PBEsol on HSE06 geometries gives the Al_C-O_C complex in cubic diamond (C) (charge -2, spin 1/2, about C1 symmetry, nucleus: C with 3 C at 1.47 to 1.54 Å and 1 Al at 2.21 Å, 2.92 Å from the atom with the most spin) a carbon-13 contact hyperfine coupling of 42.6 MHz, a ¹³C anisotropic hyperfine parameter b (A∥ = a + 2b) of 8.26 MHz and a Voronoi spin population of the atom of 0.072 electrons.

r2SCAN on HSE06 geometries predicts that the Be_Si defect in 4H-SiC (4H polytype, charge -1, spin 1/2, on the hexagonal site of Si, about Cs symmetry, nucleus: C with 1 Be at 1.83 Å and 3 Si at 1.85 to 1.86 Å, 3.21 Å from the atom with the most spin, mean of 2 alike) (remark: in a test radical the isotropic part was over 25% off the all-electron value) has a carbon-13 contact hyperfine coupling of 13.4 MHz and a ¹³C anisotropic hyperfine parameter b (A∥ = a + 2b) of 5.18 MHz.